Relaxed structures from a DFT study of the etch step SF6(g) → 2 F (each on 1 In) + SF4 (near the surface, with no covalent bond to it) (SF6 breaking its S-F bond) on bare InP(110)

They can include metastable forms and reference structures, such as a clean host or a free molecule. Learned potentials proposed many of the starting structures, and made any amorphous part.

A slab (F6In30P30S), relaxed in r2SCAN+rVV10 with the first 24 atoms held:
67
Lattice="12.4857 0 0 0 11.7716 0 0 0 27.5" pbc="T T F"
P 2.082 1.655 6
P 6.243 1.657 6.001
P 10.404 1.655 6
P 2.081 7.543 6.002
P 6.243 7.545 6.001
P 10.405 7.543 6.002
In 0 0.414 6.651
In 4.163 0.413 6.651
In 8.323 0.413 6.651
In 0 6.3 6.651
In 4.162 6.301 6.651
In 8.323 6.301 6.651
In 2.083 2.927 8.23
In 6.243 2.928 8.231
In 10.403 2.927 8.23
In 2.08 8.813 8.234
In 6.243 8.815 8.232
In 10.406 8.813 8.234
P 0 4.403 8.308
P 4.162 4.407 8.311
P 8.323 4.407 8.311
P 0 10.293 8.313
P 4.161 10.292 8.313
P 8.325 10.292 8.313
In 0.002 0.011 10.392
In 4.162 0.012 10.388
In 8.322 0.01 10.392
P 2.082 1.511 10.39
P 6.243 1.51 10.39
P 10.404 1.507 10.389
In 0 5.894 10.386
In 4.162 5.896 10.391
In 8.324 5.898 10.389
P 2.08 7.394 10.392
P 6.243 7.396 10.391
P 10.406 7.395 10.39
In 2.079 2.928 12.549
In 6.245 2.928 12.549
In 10.405 2.925 12.545
P 4.162 4.406 12.47
P 8.326 4.405 12.465
P 12.484 4.405 12.464
In 2.083 8.815 12.549
In 6.24 8.816 12.55
In 10.405 8.815 12.547
P 0.001 10.292 12.471
P 4.162 10.295 12.462
P 8.323 10.292 12.471
In 0.002 0.416 14.131
In 4.162 0.413 14.129
In 8.323 0.416 14.131
In 4.162 6.3 14.13
In 8.327 6.298 14.124
In 12.482 6.298 14.123
P 2.082 1.659 14.779
P 6.243 1.658 14.778
P 10.405 1.657 14.779
P 2.076 7.538 14.778
P 6.247 7.537 14.778
P 10.405 7.542 14.778
F 4.152 10.178 16.054
F 4.204 0.05 17.563
F 5.762 10.238 17.598
F 4.179 8.683 17.708
S 4.192 10.248 17.652
F 2.622 10.268 17.675
F 4.232 10.326 19.217

A slab (F6In30P30S), relaxed in r2SCAN+rVV10 with the first 24 atoms held:
67
Lattice="12.4857 0 0 0 11.7716 0 0 0 27.5" pbc="T T F"
P 2.082 1.655 6
P 6.243 1.657 6.001
P 10.404 1.655 6
P 2.081 7.543 6.002
P 6.243 7.545 6.001
P 10.405 7.543 6.002
In 0 0.414 6.651
In 4.163 0.413 6.651
In 8.323 0.413 6.651
In 0 6.3 6.651
In 4.162 6.301 6.651
In 8.323 6.301 6.651
In 2.083 2.927 8.23
In 6.243 2.928 8.231
In 10.403 2.927 8.23
In 2.08 8.813 8.234
In 6.243 8.815 8.232
In 10.406 8.813 8.234
P 0 4.403 8.308
P 4.162 4.407 8.311
P 8.323 4.407 8.311
P 0 10.293 8.313
P 4.161 10.292 8.313
P 8.325 10.292 8.313
In 0.002 0.01 10.392
In 4.16 0.011 10.389
In 8.323 0.01 10.391
P 2.081 1.511 10.391
P 6.243 1.509 10.39
P 10.405 1.507 10.389
In 0.002 5.894 10.386
In 4.161 5.896 10.39
In 8.326 5.898 10.388
P 2.081 7.396 10.395
P 6.243 7.393 10.388
P 10.407 7.395 10.391
In 6.246 2.932 12.545
In 10.407 2.925 12.546
P 0 4.405 12.466
P 4.161 4.405 12.469
P 8.328 4.406 12.465
In 6.241 8.813 12.543
In 10.408 8.815 12.548
P 0.003 10.293 12.473
P 4.163 10.293 12.464
P 8.324 10.29 12.472
In 2.08 2.927 12.552
In 2.084 8.814 12.555
In 0.003 0.42 14.129
In 4.164 0.411 14.127
In 8.322 0.414 14.13
In 4.159 6.298 14.129
In 8.328 6.3 14.122
In 12.482 6.297 14.127
P 2.085 1.656 14.781
P 6.242 1.66 14.772
P 10.404 1.655 14.781
P 2.078 7.536 14.784
P 6.246 7.535 14.77
P 10.405 7.543 14.78
F 4.082 10.265 16.174
F 6.059 10.429 17.194
F 4.461 0.142 17.627
F 4.668 8.781 17.731
S 4.571 10.344 17.693
F 3.076 10.265 18.165
F 5.053 10.43 19.182

A slab (F6In30P30S), relaxed in r2SCAN+rVV10 with the first 24 atoms held:
67
Lattice="12.4857 0 0 0 11.7716 0 0 0 27.5" pbc="T T F"
P 2.082 1.655 6
P 6.243 1.657 6.001
P 10.404 1.655 6
P 2.081 7.543 6.002
P 6.243 7.545 6.001
P 10.405 7.543 6.002
In 0 0.414 6.651
In 4.163 0.413 6.651
In 8.323 0.413 6.651
In 0 6.3 6.651
In 4.162 6.301 6.651
In 8.323 6.301 6.651
In 2.083 2.927 8.23
In 6.243 2.928 8.231
In 10.403 2.927 8.23
In 2.08 8.813 8.234
In 6.243 8.815 8.232
In 10.406 8.813 8.234
P 0 4.403 8.308
P 4.162 4.407 8.311
P 8.323 4.407 8.311
P 0 10.293 8.313
P 4.161 10.292 8.313
P 8.325 10.292 8.313
In 0.002 0.011 10.392
In 4.162 0.011 10.387
In 8.323 0.01 10.392
P 2.082 1.51 10.391
P 6.243 1.51 10.39
P 10.405 1.507 10.388
In 0 5.895 10.385
In 4.161 5.897 10.391
In 8.324 5.899 10.388
P 2.08 7.396 10.394
P 6.242 7.395 10.391
P 10.405 7.395 10.391
In 2.08 2.93 12.55
In 6.246 2.93 12.548
In 10.403 2.925 12.545
P 4.162 4.407 12.47
P 8.325 4.407 12.464
P 12.483 4.403 12.462
In 6.242 8.814 12.549
In 10.404 8.815 12.548
P 0.001 10.292 12.471
P 4.163 10.295 12.461
P 8.323 10.293 12.473
In 2.084 8.816 12.553
In 4.161 0.415 14.124
In 8.318 0.416 14.134
In 12.484 0.418 14.126
In 4.164 6.301 14.131
In 8.327 6.298 14.125
In 12.481 6.295 14.12
P 2.079 1.658 14.777
P 6.24 1.662 14.777
P 10.402 1.658 14.779
P 2.076 7.535 14.78
P 6.248 7.539 14.781
P 10.406 7.541 14.779
F 4.238 10.191 16.05
F 4.18 0.111 17.505
F 2.666 10.261 17.631
S 4.236 10.313 17.645
F 5.806 10.374 17.628
F 4.293 8.752 17.754
F 4.232 10.441 19.208
